According to DFT-r2SCAN, a Ge dangling bond (backed by two Ge and one Si) near the interface of SiO2 on relaxed Si0.25Ge0.75(001) (0.5 Å into the Si0.25Ge0.75 from interface 2, total charge -1, reaction: Ge-H + H in a bond of the channel → bare Ge + H2) (remark: one path at one site in one model; the bonds that change differ from those named; the products have a lower arrangement; the same calculation in HSE06 missed its lab check) has an energy of the final state relative to the neutral dangling bond alone, H2 in the gas and an electron at the conduction edge of Si0.25Ge0.75 of 0.11 eV.